formula  symmetry  system  method  result
La1 Lu2 Zn1  P4mm  cell parameters taken from LaSc2Zn  PBEsol  phonon-induced electrical resistivity parallel to the basal plane at 300 K 47.41 uOhm cm; phonon-limited electrical resistivity ρ_c at 300 K 115.1 uOhm cm; electron-phonon coupling constant λ 0.625; mean free path l_e of conduction electrons at 300 K 2.585 nm
Ag1 O3 S1 V1 Zn1  P1  -  PBEsol  bulk modulus B_0 43 GPa
Ga3 Ru2  I4/mmm  -  rev-vdW-DF2  enthalpy of formation -0.28 eV atom⁻¹
Cd1 Pb4 S3 Se2  I4mm  -  PET-MAD-S 1.6 (machine-learned potential)  enthalpy of formation -0.68 eV atom⁻¹